Si(001)-(2×1):H with non-rebonded SB steps, reaction SnH4(g) + H* → SnH3* + H2(g) (exchange with a surface group; the molecule's Sn atom gives one of its own H atoms to the leaving group, and takes the surface's) at a surface Si atom at a step's edge, periodic surface cell, 4.73 nm² by transition-state theory on r2SCAN+rVV10 (remark: not checked against measurements) -> log10 of the rate of crossing the barrier in s⁻¹ (from the gas at 1 Torr, per free site, 400 °C) -9.1, log10 of the rate of crossing the barrier in s⁻¹ (from the gas at 1 Torr, per free site, 600 °C) -5.9, log10 of the rate of crossing the barrier in s⁻¹ (from the gas at 1 Torr, per free site, 800 °C) -3.8, log10 of the rate of crossing the barrier in s⁻¹ (from the gas at 1 Torr, per free site, 1000 °C) -2.4, log10 of the rate constant of crossing the barrier in s⁻¹ (from the adsorbed state, 400 °C) -1.1
amorphous SiO2 surface with 4.1 fluorine atoms per square nanometer, etch step (*O)SiF3 + ClF3(g) → *OClF2 + SiF4(g) (ClF3 breaking the last Si-O back bond; once the site has reacted with 2 HF), reaction site: Si, initial bonds to F: 1.56, 1.57 and 1.57 Å, to O: 1.60 Å, bond broken: 1.60 Å, cell area: 1.45 nm² by transition-state theory on HSE06-D3(BJ)//r2SCAN+rVV10 with a ωB97M-V cluster correction (remark: r2SCAN+rVV10 missed its lab check on barriers; a lower path may exist; one patch of a glass that a learned potential made; one site of one small amorphous model; the surface is metastable, as it has a lower form) -> log10 of the rate of crossing the barrier in s⁻¹ (from the gas at 1 Torr, per free site, 25 °C) -18.9, log10 of the rate of crossing the barrier in s⁻¹ (from the gas at 1 Torr, per free site, 250 °C) -11.0, log10 of the rate of crossing the barrier in s⁻¹ (from the gas at 1 Torr, per free site, 600 °C) -6.6, log10 of the rate constant of crossing the barrier in s⁻¹ (from the adsorbed state, 25 °C) -12.5, log10 of the rate constant of crossing the barrier in s⁻¹ (from the adsorbed state, 250 °C) -2.6, log10 of the rate constant of crossing the barrier in s⁻¹ (from the adsorbed state, 600 °C) 2.6
β-Si3N4(0001) with OH and NH coverages of 6.0 and 6.0 nm⁻², etch step (*N)2(*NH)SiF + HF(g) → (*N)(*NH)SiF2 + *NH (HF breaking the Si-N back bond (to *N), with a neighbouring group of the surface as the proton's relay), supercell cross-section 1.50 nm² by transition-state theory on HSE06-D3(BJ)//r2SCAN+rVV10 with a ωB97M-V cluster correction (remark: r2SCAN+rVV10 missed its lab check on barriers; a higher saddle may lie on the way; a lower path may exist; the surface is metastable, as it has a lower form) -> log10 of the rate of crossing the barrier in s⁻¹ (from the gas at 1 Torr, per free site, 25 °C) -27.5, log10 of the rate of crossing the barrier in s⁻¹ (from the gas at 1 Torr, per free site, 250 °C) -14.5, log10 of the rate of crossing the barrier in s⁻¹ (from the gas at 1 Torr, per free site, 600 °C) -7.6, log10 of the rate constant of crossing the barrier in s⁻¹ (from the adsorbed state, 25 °C) -25.9, log10 of the rate constant of crossing the barrier in s⁻¹ (from the adsorbed state, 250 °C) -9.3, log10 of the rate constant of crossing the barrier in s⁻¹ (from the adsorbed state, 600 °C) -0.6
mono-F diamond(100)-(2×1), one F per dimer atom, etch step (*C)2CF2 + H(g) → (*C)CHF2 + *C• (H• breaking the C-C back bond; once the site has reacted with 1 F2), 1.01 nm^2 surface supercell by transition-state theory on r2SCAN+rVV10 (remark: this method missed its lab check on barriers; semilocal DFT tends to lower or remove radicals' barriers) -> log10 of the rate of crossing the barrier in s⁻¹ (from the gas at 1 Torr, per free site, 25 °C) -19.8, log10 of the rate of crossing the barrier in s⁻¹ (from the gas at 1 Torr, per free site, 250 °C) -9.2, log10 of the rate of crossing the barrier in s⁻¹ (from the gas at 1 Torr, per free site, 600 °C) -3.6
Ge(111) saturated with one H on every outermost Ge atom, reaction Ge-H* + Si2Cl6 → Ge-Si(SiCl3)Cl2* + HCl (ligand exchange on a hydrogen-ended surface; SiCl3 = trichlorosilyl), periodic surface cell, 1.25 nm² by transition-state theory on RPBE//r2SCAN+rVV10 (remark: not checked against measurements) -> log10 of the rate of crossing the barrier in s⁻¹ (from the gas at 1 Torr, per free site, 100 °C) -37.2, log10 of the rate of crossing the barrier in s⁻¹ (from the gas at 1 Torr, per free site, 200 °C) -29.2, log10 of the rate of crossing the barrier in s⁻¹ (from the gas at 1 Torr, per free site, 300 °C) -23.9, log10 of the rate of crossing the barrier in s⁻¹ (from the gas at 1 Torr, per free site, 400 °C) -20.2
Si0.5Ge0.5(100)-(2×1), with one H on each dimer atom, etch step (*Ge)(*Si)(*SiH)GeF + HF(g) → (*Ge)(*SiH)GeF2 + *SiH (HF breaking the Ge-Si back bond), at the Ge that starts bonded to F at 1.77, Si at 2.40, Si at 2.46 and Ge at 2.44 Å, whose 2.40 Å bond breaks, 1.22 nm² cell by transition-state theory on HSE06-D3(BJ)//r2SCAN+rVV10 (remark: r2SCAN+rVV10 missed its lab check on barriers; one random arrangement of the alloy) -> log10 of the rate of crossing the barrier in s⁻¹ (from the gas at 1 Torr, per free site, 25 °C) -21.3, log10 of the rate of crossing the barrier in s⁻¹ (from the gas at 1 Torr, per free site, 250 °C) -10.9, log10 of the rate of crossing the barrier in s⁻¹ (from the gas at 1 Torr, per free site, 600 °C) -5.3, log10 of the rate constant of crossing the barrier in s⁻¹ (from the adsorbed state, 25 °C) -19.2, log10 of the rate constant of crossing the barrier in s⁻¹ (from the adsorbed state, 250 °C) -5.7, log10 of the rate constant of crossing the barrier in s⁻¹ (from the adsorbed state, 600 °C) 1.6
hydroxylated β-Ga2O3(010), with 5.8 terminal OH and 5.8 bridging OH per nm², reaction O-GaEt2* + O3 → O-GaEt(CH2CH2-OOOH)* (oxidant's insertion; following O-H* + GaEt3 → O-GaEt2* + C2H6; the grafted Ga is bonded to one O and one OH of the surface), 1.37 nm² cell by transition-state theory on ωB97M-V//r2SCAN+rVV10 (remark: not checked against measurements; a higher saddle may lie on the way; a lower path may exist; one determinant describes ozone poorly) -> log10 of the rate of crossing the barrier in s⁻¹ (from the gas at 1 Torr, per free site, 300 °C) -2.5, log10 of the rate of crossing the barrier in s⁻¹ (from the gas at 1 Torr, per free site, 400 °C) -1.8